HSE06 run on B-tantalum pentoxide (space group No. 15), Ta-site Ti (TiTa) (remark: this charge state isn't settled) finished: distance from the Ti atom to its nearest neighbour, O (charge +1) = 1.76 Å, displacement of the Ti atom from the lattice site (charge +1) = 0.22 Å, distance from the Ti atom to its nearest neighbour, O (charge -1) = 1.77 Å, displacement of the Ti atom from the lattice site (charge -1) = 0.03 Å, distance from the Ti atom to its nearest neighbour, O (charge -2) = 1.86 Å, displacement of the Ti atom from the lattice site (charge -2) = 0.04 Å
DD-RSH-CAM run on ferroelectric lithium tantalate, Li-site Ti (TiLi) finished: distance from the Ti atom to its nearest neighbour, O (charge +3) = 1.90 Å, displacement of the Ti atom from the lattice site (charge +3) = 0.16 Å, distance from the Ti atom to its nearest neighbour, O (charge +2) = 2.01 Å, displacement of the Ti atom from the lattice site (charge +2) = 0.18 Å, distance from the Ti atom to its nearest neighbour, O (charge +1) = 2.11 Å, displacement of the Ti atom from the lattice site (charge +1) = 0.22 Å
r2SCAN run on ZnInGaO4 (space group R3m), interstitial Ti finished: distance from the Ti atom to its nearest neighbour, O (charge +3) = 1.84 Å
DD-RSH-CAM run on Cu2O (cuprous oxide) (space group No. 224), Cu-site Ti (TiCu) (remark: this charge state isn't settled) finished: distance from the Ti atom to its nearest neighbour, O (charge +2) = 1.84 Å, displacement of the Ti atom from the lattice site (charge +2) = 1.02 Å, distance from the Ti atom to its nearest neighbour, O (charge +1) = 1.89 Å, displacement of the Ti atom from the lattice site (charge +1) = 0.01 Å
r2SCAN run on ordered Hf0.5Zr0.5O2 (space group No. 65), Hf-site Ti (TiHf) finished: distance from the Ti atom to its nearest neighbour, O (charge -2) = 2.12 Å, displacement of the Ti atom from the lattice site (charge -2) = 0.00 Å
HSE06 run on α-tin monoxide, Sn-site Ti (TiSn) (remark: this charge state isn't settled) finished: distance from the Ti atom to its nearest neighbour, O (charge +1) = 1.94 Å, displacement of the Ti atom from the lattice site (charge +1) = 0.51 Å
HSE06 run on HfO2 (hafnium oxide) (space group No. 137), Hf-site Ti (TiHf) (remark: this charge state isn't settled) finished: distance from the Ti atom to its nearest neighbour, O (charge +2) = 1.84 Å, displacement of the Ti atom from the lattice site (charge +2) = 0.39 Å, distance from the Ti atom to its nearest neighbour, O (charge 0) = 1.87 Å, displacement of the Ti atom from the lattice site (charge 0) = 0.00 Å, distance from the Ti atom to its nearest neighbour, O (charge -1) = 2.01 Å, displacement of the Ti atom from the lattice site (charge -1) = 0.01 Å
DD-RSH-CAM run on α-quartz GeO2 (space group P3121), Ti on Ge's site (remark: this charge state isn't settled) finished: distance from the Ti atom to its nearest neighbour, O (charge +4) = 1.71 Å, displacement of the Ti atom from the lattice site (charge +4) = 2.13 Å, distance from the Ti atom to its nearest neighbour, O (charge 0) = 1.78 Å, displacement of the Ti atom from the lattice site (charge 0) = 0.05 Å